Computed values

reaction Ti(CH3)Cl* → Ti(CH3)* + Cl* on C54-TiSi2(131); non-spin-polarized r2SCAN+rVV10//rev-vdW-DF2 in VASP (remark: the same calculation in rev-vdW-DF2 missed its lab check; these minima needn't be the lowest); forward barrier from the local minimum just before the transition state: 1.438 eV; reverse barrier from the local minimum just after the transition state: 0.412 eV
pristine cobalt (0001) substrate, O atom (bonded to S, and to Co of the surface) of intact adsorbed MeSO3H, adsorbed at a surface density of 1.19 × 10¹⁴ per cm²; RPBE ΔSCF on r2SCAN+rVV10 geometries (remark: not checked against measurements; at best metastable, as a reacted form is lower); core-level O 1s binding-energy shift (relative to O bonded to S in gaseous MeSO3H, 1.43 Å from its heavy neighbour, after adding the adsorbate-free surface's work function): -1.46 eV
InAlP2 (P-4m2) with Mg on 12.5% of the Al sites (1.4×10²¹ cm⁻³), ordered alloy, periodic array of neutral dopants, at the undoped r2SCAN lattice, no spin-orbit coupling; LAK on r2SCAN geometries (remark: not checked against measurements); band velocity relative to the undoped band's (corrected for the array's band folding, at the Fermi surface): 0.95; spectral weight kept by the unfolded band (at the Fermi surface): 80 %; share of the band on Mg (at the Fermi surface): 0.9 %; share of the band on the replaced atom before doping (at the Fermi surface): 0.7 %
reaction MoH2Cp2* → MoH2(cyclo[CCHCHCHCH])(Cp)* + H* on Mo(110); harmonic transition-state theory on rev-vdW-DF2 (remark: this method missed its lab check on barriers; it probably has a faster way to split); log10 of the reaction probability per collision from the gas (300 °C): 0.0
amorphous In-Ga-Zn oxide (In:Ga:Zn = 1:4:1), In atom (with a share of the trapped electrons; neighbours O at 2.12, 2.20, 2.34 and 2.50 Å; nearest metal Ga at 2.67 Å; 1.83 Å from the defect) at an O vacancy holding one H (charge -1; as H on metal; the missing O was bonded to 1 In, 1 Ga and 1 Zn; nearest metals Ga at 1.5 Å, In at 1.8 Å, Zn at 2.3 Å, In at 3.4 Å and Ga at 3.6 Å); LAK on r2SCAN geometries (remark: such values missed their lab check, which had only other elements; a learned potential made the glass; metals trap two of the electrons, and in HSE06 such forms are almost never as stable as charge +1); quadrupole coupling C_Q of ¹¹⁵In: -401 MHz; field-gradient asymmetry η: 0.77
freestanding (101)-oriented HfO2 thin film 8 cation layers thick, cut from the ferroelectric orthorhombic Pca2_1 phase, polarization along c, 2 F⁻ adsorbed on the positive surface and 2 O replaced by F on the negative surface per 36 Å² cell; HSE06 on r2SCAN+rVV10 geometries (remark: not checked against measurements; includes the effect of the field from its faces' net charge; the bare film is only metastable; it may have no barrier to the lower form; only metastable); energy change from the bare film (per pair of charges put on the faces, taking up HF and giving off H2O, negative if favorable): -2.652 eV
CF4 on F-functionalized α-cristobalite SiO2(101) (4.9 F per nm²), non-dissociative adsorption, θ = 0.61 nm⁻²; HSE06-D3//r2SCAN+rVV10 (remark: not checked against measurements); adsorption energy (negative if bound): -0.15 eV
AlSc in Pm3̄m, cubic, Al-site Bi; r2SCAN meta-GGA (remark: not checked against measurements); solution energy (against bulk Bi and bulk Al): 1.13 eV
the aqueous cleavage of the Si-Si bond of SiH2(SiH3)-SiH3 (a cluster model of silicon) by F⁻, 2 further explicit waters, etchant at 1 mol/L, associative path; ωB97M-V/SMD//B3LYP-D4 (remark: this method missed its lab check; rough, as its top isn't a saddle); gas-phase electronic part of the Gibbs energy barrier at 25 °C: -41.2 kJ/mol; continuum solvation part of the Gibbs energy barrier at 25 °C: 77.7 kJ/mol; zero-point part of the Gibbs energy barrier at 25 °C: 0.0 kJ/mol; thermal enthalpy part of the Gibbs energy barrier at 25 °C: 2.6 kJ/mol; entropic (-TΔS) part of the Gibbs energy barrier at 25 °C: 41.6 kJ/mol
anatase TiO2, (F(O) + Al(Ti)) complex, charge +1, spin 1/2, about C1 symmetry, nucleus: O with 3 Ti at 1.92 to 1.99 Å, 2.73 Å from the atom with the most spin; HSE06 hybrid DFT (remark: a lower, rearranged state exists); isotropic ¹⁷O hyperfine coupling a: -8.35 MHz; axial ¹⁷O hyperfine coupling b (A∥ = a + 2b): -6.13 MHz; quadrupole coupling eQVzz/h of ¹⁷O: -1.17 MHz; field-gradient asymmetry η: 0.77; net spin on the atom (in its Voronoi cell): 0.034 electrons; net s spin on the atom (in its PAW sphere): 0.001 electrons
monoclinic ZrO2 in #14, (F(i) + Nb(Zr)) complex, charge -1, spin 1/2, about C1 symmetry, nucleus: Zr with 7 O at 2.04 to 2.30 Å, 3.8 Å from the atom with the most spin; HSE06 hybrid DFT (remark: not checked against measurements); quadrupole coupling eQVzz/h of ⁹¹Zr: -28.5 MHz; field-gradient asymmetry η: 0.28
amorphous InGaZnO4 (cooled at 270 K/ps), In atom (with a share of the trapped electrons; neighbours O at 2.10, 2.14, 2.26, 2.29 and 2.61 Å; nearest metal Zn at 2.87 Å; 1.84 Å from the defect) at an O vacancy with one H 2.3 Å away (charge -1; as H on metal; the missing O was bonded to 2 In and 2 Zn; the metals nearest to the vacant site are Zn at 1.6 Å, In at 1.8 Å, Zn at 1.9 Å, In at 2.3 Å and Ga at 3.4 Å); r2SCAN ΔSCF (remark: not checked against measurements; a learned potential made the glass; it may ionize in a larger cell; metals trap two of the electrons, and in HSE06 such forms are almost never as stable as charge +1; without the cell's charged background, about 0.2 eV higher per unit of positive charge); core-level In 3d binding-energy shift (relative to its element's mean in the defect-free film): -0.67 eV
gas-phase protolysis Ni(CH2CHCH2)Cp + CH3CH(CH3)OH → Ni(CH3CH(CH3)O)Cp + CH3CHCH2; r2SCAN-D4//ωB97X-D3(BJ) (remark: the same calculation in ωB97M-V missed its lab check on activation energies; spin-contaminated); activation enthalpy at 298 K (from separated reactants, singlet path): 55.8 kJ/mol
otherwise clean silicon (001) surface with (2×1) terraces separated by rebonded SB steps, reaction CH3* + H* → CH4(g) (recombinative desorption) at two neighbouring rebonded atoms at a step's foot (Ge-CH3 and Ge-H), A = 4.73 nm² per surface cell; RPBE//r2SCAN+rVV10 (remark: not checked against measurements; a structure isn't fully relaxed; the steps were kept buckled, though a level form with spins is lower in some methods); reaction energy (to the adsorbed products, before desorption): 0.72 eV
amorphous In-Ga-Zn-O (In:Ga:Zn = 1:3:6), O atom (bonded to 1 In, 1 Ga and 2 Zn; 2.36 Å from the defect) at interstitial H (charge -1; as H on metal; nearest metals Zn at 1.6 Å, Zn at 1.9 Å, Zn at 2.7 Å, Ga at 2.9 Å and Zn at 3.3 Å); r2SCAN meta-GGA (remark: such values missed their lab check; a learned potential made the glass; usually not the lowest form at this charge; includes a lasting rearrangement of the glass); quadrupole coupling C_Q of ¹⁷O: 4.05 MHz; field-gradient asymmetry η: 0.53
reaction Ir(CH2CHCH2)(CO)3(g) + 3/4 N2H4(g) → Ir(s) + 3/2 C2H4(g) + 3 CO(g) + H2(g) + 3/4 N2(g); RPBE//rev-vdW-DF2 (remark: this method missed its lab check, putting depositions too far uphill); electronic reaction energy: 1.57 eV; reaction free energy with each gas at 1 bar (200 °C): -1.90 eV; reaction free energy with each gas at 1 bar (300 °C): -2.52 eV; reaction free energy with each gas at 1 bar (400 °C): -3.14 eV
bare Ti(0001), ordered monolayer of the amine C4H11N (R-NH2 → RNH2*, R = butyl), 3.85 molecules per nm², 2 per cell; r2SCAN+rVV10 on rev-vdW-DF2 geometries (remark: not checked against measurements; r2SCAN+rVV10's magnetism here may be an artefact; without spin, though the layer may be magnetic); reaction energy per molecule (from the uncoated surface and the gas, negative if favourable): -1.53 eV
(C_O + H) near the a-SiO2/a-InGaZnO4 interface (model 2), 3.7 Å deep in a-InGaZnO4, measured from interface 1; r2SCAN meta-GGA (remark: one site in one model; a metastable level in HSE06; the glass itself may hold the carrier; includes a wider rearrangement of the stack; the same calculation in HSE06 missed its lab check); transition level above valence band of amorphous InGaZnO4 (+2/+1): 1.27 eV; transition level above valence band of amorphous InGaZnO4 (0/-1): 0.91 eV
Ti2CN in #141, point defect Pd(C), ordered alloy; r2SCAN meta-GGA; Bader charge of Pd: -1.00 e; magnetic moment of Pd: 0 μB; relaxation volume: 13.2 Å³; shortest Pd-Ti distance: 2.36 Å; shortest Pd-C distance: 3.03 Å; shortest Pd-N distance: 3.04 Å
second intermediate in the aqueous oxidation of the Si-Si bond of Si(OH)3-Si(SiH3)3 (a cluster model of silicon) by peracetic acid, 3 further explicit waters, etchant at 1 mol/L, multistep oxidation; at this point: adduct; ωB97M-V/SMD//B3LYP-D4; Si-Si Wiberg bond order (bond to the leaving group): 0.82; intrinsic atomic orbital charge on the central Si: 1.54 e; intrinsic atomic orbital charge on the leaving Si: -0.26 e
aqueous-phase reaction in which H2O2 oxidizes the Si-H bond of a Si(GeH3)(SiH3)2-H cluster used to model SiGe, reactants plus 3 explicit H2O, etchant conc. 1 M, multistep oxidative route; ωB97M-V/SMD//B3LYP-D4 (remark: this method missed its lab check); electronic energy of the reactant complex relative to the separated reactants: -22.2 kJ/mol; electronic energy of the first transition state relative to the separated reactants (Si-O forms and 2 H transfers): 56.4 kJ/mol; electronic energy of the intermediate relative to the separated reactants (adduct): 54.3 kJ/mol; electronic energy of the second transition state relative to the separated reactants (H-O forms, Si-H breaks and O-O breaks): 103.5 kJ/mol; electronic energy of the product complex relative to the separated reactants: -436.8 kJ/mol
SiI3OCH(CH3)2(a) → CH3CH(CH3)O(a) + SiI3(a), Ti5Si3(0001), Si/Ti termination; optB88-vdW//rev-vdW-DF2 (remark: not checked against measurements; the program warned about an electronic state; an adsorbate has partly split); reaction energy (each species adsorbed separately): -1.97 eV
amorphous In-Ga-Zn-O (In:Ga:Zn = 5:1:3), O atom (bonded to 1 In, 1 Ga and 2 Zn; 3.01 Å from the defect) at interstitial H (charge -1; as a hydroxyl; nearest metals Zn at 2.4 Å, Zn at 2.5 Å, In at 2.7 Å, In at 3.0 Å and Zn at 3.1 Å); r2SCAN meta-GGA (remark: not checked against measurements; a learned potential made the glass; it may ionize in a larger cell; metals trap two of the electrons, and in HSE06 such forms are almost never as stable as charge +1; without the cell's charged background, about 0.2 eV higher per unit of positive charge; with the core hole its sign may differ); initial-state O 1s binding-energy shift (relative to its element's mean in the defect-free film): 0.25 eV; initial-state O 1s binding-energy shift (relative to the same atom without the defect): 0.07 eV
4H-SiC in #186, (Mg(Si) + Mg(Si)) complex, 4H polytype, charge 0, spin 2, on the hexagonal site of Si and the quasi-cubic site of Si, about C1 symmetry, nucleus: Si with 4 C at 1.84 to 1.88 Å, 3.89 Å from the atom with the most spin; HSE06 hybrid DFT (remark: a state with opposed spins is lower; the ground state is unsure; the isotropic part lacks core polarization); principal ²⁹Si hyperfine value (smallest in size): 13.1 MHz; principal ²⁹Si hyperfine value (middle in size): 13.4 MHz; principal ²⁹Si hyperfine value (largest in size): 14.0 MHz
missing oxygen atom with 2 added hydrogen atoms near the interface of HfO2/SiO2 on Si0.75Ge0.25(001) strained to the lattice of Si, on the amorphous SiO2 side, 0.9 Å from interface 1 between SiO2 and the top (001) face of Si0.75Ge0.25; HSE06 hybrid DFT (remark: one site in one model; not checked against measurements); binding energy (positive if bound) relative to 2 free H atoms (charge 0 before and after): 5.82 eV; binding energy (positive if bound) relative to 2 free H atoms (Fermi level at the VBM of Si0.75Ge0.25): 5.82 eV; binding energy (positive if bound) relative to 2 free H atoms (Fermi level at mid-gap of Si0.75Ge0.25): 5.82 eV; binding energy (positive if bound) relative to 2 free H atoms (Fermi level at the CBM of Si0.75Ge0.25): 5.82 eV
a-Ga-Zn-O (cation ratio Ga:Zn = 1:1), O atom (bonded to 2 Ga and 1 Zn at 1.84 to 1.94 Å), quenched, defect-free, sample ID 8; HSE06 on r2SCAN geometries (remark: such values missed their lab check; a learned potential made the glass); quadrupole coupling C_Q of ¹⁷O: 5.66 MHz
Cl at the Σ3 (111)[1-10] symmetric tilt grain boundary in bcc W, interstitial, 2.87 solute atoms per nm²; PBEsol + Landauer transport (remark: the same calculation in r2SCAN missed its lab check on pure metals' clean boundaries; the solute changed the boundary's structure; the functionals differ widely on the added resistance; may not be converged; the boundary changed form in its last relaxation); specific resistance added to the clean boundary's: -0.21 fΩ m²; specific resistance: 1.20 fΩ m²; mean electron reflection probability: 52.8 %; Landauer conductance per area: 0.4389 ×10¹⁵ S/m²
amorphous In-Ga oxide (In:Ga = 1:1), O vacancy with one H 3.2 Å away (charge 0; as H on metal; the missing O was bonded to 1 In and 2 Ga; the metals nearest to the vacant site are In at 1.6 Å, Ga at 2.0 Å, Ga at 2.7 Å, Ga at 3.5 Å and In at 3.7 Å); HSE06 hybrid DFT (remark: not checked against measurements; a learned potential made the glass); energy relative to the mean of the two neighbouring charge states (positive if this form is never stable): 1.15 eV
excess Ag atom in non-crystalline HfO2, defect charge +2, EF at mid-gap, mean over cells (lowest-energy site in each); r2SCAN+rVV10 on r2SCAN geometries (remark: not checked against measurements; a learned potential made the glass; charge or spin leaves the guest in some cells; the glass settled further in some cells); solution energy (against bulk Ag): 3.09 eV; solution energy (against a free Ag atom): -0.08 eV
Ga vacancy decorated with H near the interface of a Si3N4 overlayer on the polar faces of Al0.25Ga0.75N, 3.2 Å into Al0.25Ga0.75N from its metal-face (0001) plane, which forms interface 1 with Si3N4; HSE06 hybrid DFT (remark: one site in one model; the defect moves or rebonds away from this site); net spin moment (charge state +3): 1 μB; length of the H atom's shortest bond, to N (charge state +3): 1.020 Å; intrinsic atomic orbital (IAO) charge of the H atom (charge state +3): 0.29 e; largest Hirshfeld spin of one atom, on Ga (charge state +3): 0.18 μB
TiC in #225, chromium impurity atoms dissolved, rich limits from the elemental reference phases or the onset of spontaneous vacancy formation, neglecting secondary compound phases; r2SCAN meta-GGA (remark: not checked against measurements); equilibrium activation energy of diffusion as an interstitial, from its most stable site (Ti-rich): 6.43 eV; equilibrium activation energy of diffusion as an interstitial, from its most stable site (C-rich): 7.23 eV
transition state of the gas-phase protolysis MoHCp(CO)3 + CH3OH → MoH(CH3O)(CO)3 + CpH, on the singlet potential energy surface; ωB97X-V; Mo-C distance (breaking bond): 2.50 Å; Mo-C Mayer bond order (breaking bond): 0.82; H-O distance (breaking bond): 1.32 Å; H-O Mayer bond order (breaking bond): 0.30; Mo-O distance (forming bond): 2.05 Å; Mo-O Mayer bond order (forming bond): 0.47